amorphous Ga-Zn-O with Ga:Zn = 1:5, Zn atom (neighbours O at 1.97 and 2.02 Å; H at 1.67 Å; nearest metal Ga at 2.70 Å; 1.67 Å from the defect) at an O vacancy with one H 2.5 Å away (charge -1; as H on metal; the missing O was bonded to 1 Ga and 3 Zn; the metals nearest to the vacant site are Ga at 1.6 Å, Zn at 1.6 Å, Zn at 1.7 Å, Zn at 2.5 Å and Ga at 3.2 Å)
functional: r2SCAN
remark: not checked against measurements; a learned potential made the glass; metals trap two of the electrons, and in HSE06 such forms are almost never as stable as charge +1; without the cell's charged background, about 0.2 eV higher per unit of positive charge; with the core hole its sign may differ
initial-state zinc 1s core-electron binding energy minus its mean value in the film without defects: 1.07 eV
initial-state ΔBE(Zn 1s) vs. the same atom without the defect: 1.30 eV

amorphous In-Zn-O with In:Zn = 1:3, Zn atom (bonded to 4 O; 3.10 Å from the defect) at an O vacancy (charge +2; the missing O was bonded to 1 In and 3 Zn; nearest metals Zn at 2.2 Å, Zn at 2.4 Å, Zn at 2.4 Å, In at 2.6 Å and Zn at 3.1 Å)
functional: r2SCAN
remark: not checked against measurements; a learned potential made the glass; without the cell's charged background, about 0.2 eV higher per unit of positive charge; with the core hole its sign may differ
initial-state zinc 1s core-electron binding energy minus its mean value in the film without defects: -0.07 eV
initial-state ΔBE(Zn 1s) vs. the same atom without the defect: 0.00 eV

amorphous Ga-Zn-O with Ga:Zn = 1:1, Zn atom (bonded to 4 O; 3.60 Å from the defect) at interstitial H (charge -1; as a hydroxyl; nearest metals Zn at 2.4 Å, Ga at 2.5 Å, Ga at 2.6 Å, Zn at 2.6 Å and Ga at 2.9 Å)
functional: r2SCAN
remark: not checked against measurements; a learned potential made the glass; metals trap two of the electrons; without the cell's charged background, about 0.2 eV higher per unit of positive charge; with the core hole its sign may differ
initial-state zinc 1s core-electron binding energy minus its mean value in the film without defects: -0.05 eV
initial-state ΔBE(Zn 1s) vs. the same atom without the defect: -0.10 eV

amorphous In-Ga-Zn oxide (In:Ga:Zn = 2:1:3), Zn atom (bonded to 4 O; 3.12 Å from the defect) at an O vacancy (charge +2; the missing O was bonded to 2 In and 1 Zn; nearest metals Zn at 2.1 Å, In at 2.4 Å, In at 2.8 Å, Zn at 3.1 Å and Zn at 3.1 Å)
functional: r2SCAN
remark: not checked against measurements; a learned potential made the glass; includes a lasting rearrangement of the glass; without the cell's charged background, about 0.2 eV higher per unit of positive charge; with the core hole its sign may differ
initial-state zinc 1s core-electron binding energy minus its mean value in the film without defects: 0.12 eV
initial-state ΔBE(Zn 1s) vs. the same atom without the defect: 0.41 eV

amorphous Ga-Zn-O with Ga:Zn = 1:2, Zn atom (bonded to 4 O; 3.92 Å from the defect) at an O vacancy (charge +2; the missing O was bonded to 1 Ga and 3 Zn; nearest metals Zn at 2.1 Å, Zn at 2.3 Å, Zn at 2.5 Å, Ga at 3.1 Å and Zn at 3.3 Å)
functional: r2SCAN
remark: not checked against measurements; a learned potential made the glass; includes a lasting rearrangement of the glass; without the cell's charged background, about 0.2 eV higher per unit of positive charge; with the core hole its sign may differ
initial-state zinc 1s core-electron binding energy minus its mean value in the film without defects: 0.21 eV
initial-state ΔBE(Zn 1s) vs. the same atom without the defect: 0.18 eV

InGaZnO4 in a low-density amorphous state at 5.53 g/cm³, Zn atom (bonded to 5 O; 2.88 Å from the defect) at two interstitial H from a split H2 (charge 0; as one H on metal and a hydroxyl; the metals nearest to either H are Zn at 1.6 Å, Ga at 2.4 Å, Zn at 2.5 Å, Ga at 2.6 Å and Zn at 2.7 Å)
functional: r2SCAN
remark: not checked against measurements; a learned potential made the glass; with the core hole its sign may differ
initial-state zinc 1s core-electron binding energy minus its mean value in the film without defects: -0.70 eV
initial-state ΔBE(Zn 1s) vs. the same atom without the defect: -0.16 eV

amorphous In-Zn-O with In:Zn = 1:5, Zn atom (bonded to 4 O; 3.18 Å from the defect) at an O vacancy holding one H (charge +1; as H on metal; the missing O was bonded to 2 In and 2 Zn; nearest metals Zn at 2.0 Å, Zn at 2.0 Å, In at 2.2 Å, In at 2.9 Å and Zn at 3.2 Å)
functional: r2SCAN
remark: not checked against measurements; a learned potential made the glass; without the cell's charged background, about 0.2 eV higher per unit of positive charge; with the core hole its sign may differ
initial-state zinc 1s core-electron binding energy minus its mean value in the film without defects: 0.05 eV
initial-state ΔBE(Zn 1s) vs. the same atom without the defect: 0.07 eV

amorphous Ga-Zn-O with Ga:Zn = 2:1, Zn atom (bonded to 4 O; 3.66 Å from the defect) at an O vacancy holding one H (charge +1; as H on metal; the missing O was bonded to 2 Ga and 1 Zn; nearest metals Ga at 1.6 Å, Zn at 1.9 Å, Ga at 2.1 Å, Zn at 3.4 Å and Zn at 3.7 Å)
functional: r2SCAN
remark: not checked against measurements; a learned potential made the glass; without the cell's charged background, about 0.2 eV higher per unit of positive charge; with the core hole its sign may differ
initial-state zinc 1s core-electron binding energy minus its mean value in the film without defects: -0.21 eV
initial-state ΔBE(Zn 1s) vs. the same atom without the defect: -0.20 eV